Calculated properties

formula, space group, case, method, remark, result
Mn₃VNb₂, P6₃/mmc, 120° magnetic order, rVV10, doubtful, density of states within about 0.4 eV of the Fermi energy 1.530 states/eV per atom; highest spin magnetic moment among all atomic sites 0.000 Bohr magnetons; ΔE vs. the calculation with initially parallel spins 5.656 meV per Mn atom
Ca2In, Pnma, +2% biaxial strain in the (001) plane, PBEsol, -, density of states within about 0.4 eV of the Fermi energy 0.810 states/eV per atom; E(ε) − E(0) 3.882 meV per atom; average in-plane stress (tensile positive) 1.158 GPa
NiCuCo₁₀, Cm, -, LDA, -, density of states within about 0.4 eV of the Fermi energy 1.110 states/eV per atom; degree of spin polarisation around E_F -34.60 %; highest spin magnetic moment among all atomic sites 1.552 Bohr magnetons
Mo₁₃Cu₃, Amm2, -, rev-vdW-DF2, -, density of states within about 0.4 eV of the Fermi energy 0.826 states/eV per atom